Simulation summary

Crystal	System	Functional	Remark	Enthalpy of mixing from the two-dimensional end members HfSe2 and HfTe2 of the same structure type [meV/atom]
Hf2Te3Se	sheet	PBE	doubtful: the cell and its end members may not have kept one structure	2.429